Computed values

polar orthorhombic (Pca21) Hf0.5Zr0.5O2 with Gd on 6.25% of the cation sites and compensating vacancies on 1.56% of the O sites, ε = -1% (biaxial), (111) film, Hf15Zr15Gd2O63 SQS supercell, uniform P reversal, oxygen moving across the cation planes via a Pbcm structure | r2SCAN+rVV10 (remark: this method missed its lab check; real films switch at far lower fields) | intrinsic coercive field from the maximum slope of the switching path, forward 16.6 MV/cm | backward intrinsic coercive field (maximum-slope estimate from the switching path) 15.4 MV/cm
wurtzite AlN co-doped with Zn (6.25% of cation sites) and W (2.08% of cation sites), stress-free, one Al44Zn3WN48 SQS, homogeneous ferroelectric reversal along the path through the layered-hexagonal nonpolar reference | PBEsol (remark: the same calculation in r2SCAN+rVV10 missed its lab check; real films switch at far lower fields) | intrinsic coercive field from the maximum slope of the switching path, forward 24.1 MV/cm | backward intrinsic coercive field (maximum-slope estimate from the switching path) 24.9 MV/cm
wurtzite GaN co-doped with Ca (25% of cation sites) and Ta (12.5% of cation sites), stress-free, one Ga30Ca12Ta6N48 SQS, homogeneous ferroelectric reversal along the path through the layered-hexagonal nonpolar reference | PBEsol (remark: the same calculation in r2SCAN+rVV10 missed its lab check; real films switch at far lower fields) | intrinsic coercive field from the maximum slope of the switching path, forward 19.6 MV/cm | backward intrinsic coercive field (maximum-slope estimate from the switching path) 19.8 MV/cm
Si-doped wurtzite Al0.67Sc0.33N with Si on 6.25% of cation sites and charge-compensating vacancies on 2.08% of cation sites, stress-free, one Al28Sc16Si3N48 SQS, homogeneous ferroelectric reversal along the path through the layered-hexagonal nonpolar reference | r2SCAN+rVV10 (remark: this method missed its lab check; real films switch at far lower fields) | intrinsic coercive field from the maximum slope of the switching path, forward 14.4 MV/cm | backward intrinsic coercive field (maximum-slope estimate from the switching path) 17.3 MV/cm
polar orthorhombic (space group No. 29) HfO2 with Ca on 3.12% of cation sites, compensating V_O on 1.56% and uncompensated V_O on 1.56% of O sites, zero stress, single Hf31CaO62 SQS, homogeneous polarization switching via the tetragonal phase | PBEsol (remark: the same calculation in r2SCAN+rVV10 missed its lab check; real films switch at far lower fields) | intrinsic coercive field from the maximum slope of the switching path, forward 14.7 MV/cm | backward intrinsic coercive field (maximum-slope estimate from the switching path) 12.5 MV/cm
vacancy-compensated Al-doped Pca2₁ HfO2 (Al on 6.25% of cation sites, vacancies on 1.56% of O sites) with the dopants filling adjacent cation planes normal to b in turn, unclamped Hf30Al2O63 supercell, homogeneous polarization inversion that interconverts the polar and nonpolar layers | r2SCAN+rVV10 (remark: this method missed its lab check; another path to the same state is lower; real films switch at far lower fields) | intrinsic coercive field from the maximum slope of the switching path, forward 13.7 MV/cm | backward intrinsic coercive field (maximum-slope estimate from the switching path) 11.8 MV/cm
Ga-doped wurtzite Al0.67Sc0.33N with Ga on 16.7% of cation sites, stress-free, one Al24Sc16Ga8N48 SQS, homogeneous ferroelectric reversal along the path through the layered-hexagonal nonpolar reference | r²SCAN (remark: the same calculation in r2SCAN+rVV10 missed its lab check; real films switch at far lower fields) | intrinsic coercive field from the maximum slope of the switching path, forward 16.4 MV/cm | backward intrinsic coercive field (maximum-slope estimate from the switching path) 16.4 MV/cm
titanium-doped ZrO2 in the polar Pca2_1 phase, Ti on 6.25% of cation sites, (001) epitaxial film, biaxial strain of +1%, alloy modelled by one Zr30Ti2O64 SQS, spatially uniform switching where the spacer layers turn polar and the polar layers turn into spacers | PBEsol (remark: the same calculation in r2SCAN+rVV10 missed its lab check; real films switch at far lower fields) | intrinsic coercive field from the maximum slope of the switching path, forward 25.3 MV/cm | backward intrinsic coercive field (maximum-slope estimate from the switching path) 21.3 MV/cm
cation-codoped polar orthorhombic Hf0.5Zr0.5O2 containing La (12.5% of cation sites) and Nb (12.5% of cation sites), σ = 0, Hf12Zr12La4Nb4O64 SQS (one configuration), homogeneous P reversal through Pbcm, O anions traversing the metal planes | r2SCAN+rVV10 (remark: this method missed its lab check; real films switch at far lower fields) | intrinsic coercive field from the maximum slope of the switching path, forward 12.5 MV/cm | backward intrinsic coercive field (maximum-slope estimate from the switching path) 12.4 MV/cm
cation-codoped polar orthorhombic Hf0.5Zr0.5O2 containing Ga (3.12% of cation sites) and Ta (3.12% of cation sites), σ = 0, Hf15Zr15GaTaO64 SQS (one configuration), homogeneous P reversal through Pbcm, O anions traversing the metal planes | PBEsol (remark: the same calculation in r2SCAN+rVV10 missed its lab check; real films switch at far lower fields) | intrinsic coercive field from the maximum slope of the switching path, forward 14.9 MV/cm | backward intrinsic coercive field (maximum-slope estimate from the switching path) 14.7 MV/cm
polar orthorhombic (Pca21) HfO2 with Ba on 9.38% of the cation sites and compensating vacancies on 4.69% of the O sites, stress-free cell, one SQS of composition Hf29Ba3O61, uniform +P to -P reversal, polar ↔ spacer layers | r²SCAN (remark: the same calculation in r2SCAN+rVV10 missed its lab check; a more distorted form of the stress-free polar phase is lower; includes an atom's hop to another site; another path to the same state is lower; real films switch at far lower fields) | intrinsic coercive field from the maximum slope of the switching path, forward 10.7 MV/cm | backward intrinsic coercive field (maximum-slope estimate from the switching path) 9.7 MV/cm
polar orthorhombic (Pca21) HfO2 with Nb on 3.12% of the cation sites and N on 1.56% of the anion sites, stress-free cell, one SQS of composition Hf31NbO63N, uniform +P to -P reversal, polar ↔ spacer layers | LDA (remark: the same calculation in r2SCAN+rVV10 missed its lab check; another path to the same state is lower; real films switch at far lower fields) | intrinsic coercive field from the maximum slope of the switching path, forward 21.2 MV/cm | backward intrinsic coercive field (maximum-slope estimate from the switching path) 21.3 MV/cm
polar orthorhombic (Pca21) ZrO2 with In on 6.25% of the cation sites and compensating vacancies on 1.56% of the O sites, stress-free, one quasi-random Zr30In2O63 cell, uniform polarization reversal with oxygen crossing the cation planes, through Pbcm | LDA (remark: the same calculation in r2SCAN+rVV10 missed its lab check; real films switch at far lower fields) | intrinsic coercive field from the maximum slope of the switching path, forward 17.2 MV/cm | backward intrinsic coercive field (maximum-slope estimate from the switching path) 15.0 MV/cm
wurtzite AlN co-doped with Mg (4.17% of cation sites) and Ta (2.08% of cation sites), stress-free, one Al45Mg2TaN48 SQS, homogeneous ferroelectric reversal along the path through the layered-hexagonal nonpolar reference | LDA (remark: the same calculation in r2SCAN+rVV10 missed its lab check; real films switch at far lower fields) | intrinsic coercive field from the maximum slope of the switching path, forward 24.0 MV/cm | backward intrinsic coercive field (maximum-slope estimate from the switching path) 24.0 MV/cm
cation-codoped polar orthorhombic ZrO2 containing Ga (6.25% of cation sites) and Ta (6.25% of cation sites), σ = 0, Zr28Ga2Ta2O64 SQS (one configuration), homogeneous P reversal through Pbcm, O anions traversing the metal planes | LDA (remark: the same calculation in r2SCAN+rVV10 missed its lab check; real films switch at far lower fields) | intrinsic coercive field from the maximum slope of the switching path, forward 13.5 MV/cm | backward intrinsic coercive field (maximum-slope estimate from the switching path) 12.1 MV/cm
polar orthorhombic (Pca21) Hf0.5Zr0.5O2 with Gd on 6.25% of the cation sites and F on 3.12% of the anion sites, stress-free, one quasi-random Hf15Zr15Gd2O62F2 cell, uniform polarization reversal with oxygen crossing the cation planes, through Pbcm | r²SCAN (remark: the same calculation in r2SCAN+rVV10 missed its lab check; real films switch at far lower fields) | intrinsic coercive field from the maximum slope of the switching path, forward 15.8 MV/cm | backward intrinsic coercive field (maximum-slope estimate from the switching path) 15.7 MV/cm